Simulation summary

Pd2NaO3 in R-3m / MACE-MPA-0 (machine-learned potential) / volume: 15 Å³ per atom
GaInAl2O6 in R3, at 2 GPa / LAK / volume: 10 Å³ per atom
Al2NiCo in P4/mmm / MACE-MPA-0 (machine-learned potential) / volume: 12 Å³ per atom
Al2Ta in P6_222, at 8 GPa / AM05 / volume: 16 Å³ per atom
Si4C3Ge in Amm2 / rev-vdW-DF2 / volume: 13 Å³ per atom
WNb2TaO8 in P-1, -1% uniaxial strain along [010] / DFT-r2SCAN / volume: 12 Å³ per atom
InGaLa2O6 in R-3 / MACE-MPA-0 (machine-learned potential) / volume: 13 Å³ per atom
PtFe6Mn in P4/mmm / MACE-MPA-0 (machine-learned potential) / volume: 13 Å³ per atom
Ga2SeS in P-3m1, P-3m1 order with 17% unlike pairs / MACE-MPA-0+D3(BJ) (machine-learned potential) / volume: 24 Å³ per atom
BiSbTe3 in R-3m, +3% uniaxial strain along [1-100] / PET-OMAD-S+D3(BJ) (machine-learned potential) / volume: 31 Å³ per atom
ZnCdO2 in P3m1 / DFT-PBEsol / volume: 14 Å³ per atom
NbCrPbSrO6 in F-43m / DFT-PBE / volume: 13 Å³ per atom